Simulation summary

Within HSE06, antisite nitrogen on the oxygen sublattice adjacent to interstitial hydrogen in disilicon dinitride oxide [Cmc21] (charge +1, spin 1/2, about Cs symmetry, nucleus: N with 3 Si at 1.70 to 1.74 Å, 2.7 Å from the atom with the most spin, mean of 2 alike) is found to have a net p spin on the atom (in its PAW sphere) of 0.089 electrons.

Within HSE06, aluminum replacing silicon adjacent to fluorine replacing oxygen in alpha-quartz silica [P3221] (charge -1, spin 1/2, about C1 symmetry, nucleus: O with 1 Si at 1.57 Å and 1 Al at 1.72 Å, 3.76 Å from the atom with the most spin) (remark: this charge is never the stable one) is found to have a net p spin on the atom (in its PAW sphere) of 0.006 electrons.